DFT results

PBE gives Fe5Co4Pd in P4/m a net magnetization of 2.11 μB per atom. PBE predicts that Co3CaSi6 in Cmcm has a net magnetization of 0.00 μB per atom.